Computed values

tetragonal BaPr2Sc2O7 (I4/mmm, tetragonal) was studied in MACE-MPA-0 (machine-learned potential), where its formation energy from the elements equals -3.46 eV per atom.

TaGa2O4 (Imma) was studied in r2SCAN meta-GGA, where its formation energy from the elements equals -1.83 eV per atom.

orthorhombic AgCuCoSn (Pmmm, orthorhombic) was studied in rVV10, where its formation energy from the elements equals 0.20 eV per atom.

monoclinic Ni4CuSn (C2/m, monoclinic) was studied in SevenNet-0 (machine-learned potential), where its formation energy from the elements equals -0.09 eV per atom.